Computed values

| compound | system | functional | remark | result |
|---|---|---|---|---|
| Si(100)(2×1)-H, one H atop each dimer atom | etch step (*Si)2(*SiH)SiF + HCl(g) → (*Si)2SiClF + *SiH2 (HCl breaking the Si-Si dimer bond), cell area 1.18 nm² | HSE06-D3(BJ)//r²SCAN+rVV10 | r2SCAN+rVV10 missed its lab check on barriers | activation barrier (from the adsorbed state) 1.47 eV; transition-state energy (relative to the separated reactants) 1.22 eV; reverse barrier 2.28 eV; overall barrier (largest rise from any state to a later one) 1.47 eV |
| SiO$_2$(101) surface (α-cristobalite) bearing 4.9 OH/nm² as single silanols | reaction O-SiH(NMe2)2* + H → O-Si(NMe2)2* + H2 (hydrogen abstraction by a radical; following O-H* + SiH(NMe2)3 → O-SiH(NMe2)2* + HNMe2; the grafted Si is bonded to one O of the surface), surface supercell of 1.63 nm² | ωB97M-V//r²SCAN+rVV10 with a CCSD(T) cluster correction | not checked against measurements | activation barrier (from the adsorbed state) 0.11 eV; transition-state energy (relative to the separated reactants) 0.24 eV; reverse barrier (from the adsorbed products) 0.66 eV; overall barrier (largest rise from any state to a later one, desorption included) 0.24 eV |